{"formula": "bare (100)-oriented copper surface", "case": "P atom (bonded to 3 H, and to Cu of the surface) of intact adsorbed PH3, coverage 0.99 per nm²", "xc": "RPBE ΔSCF on r²SCAN+rVV10 geometries", "remark": "not checked against measurements", "XPS chemical shift of P 2p3/2 vs. P bonded to 3 H in PH₃(g) (adsorbate-free surface work function added) [eV]": -1.61}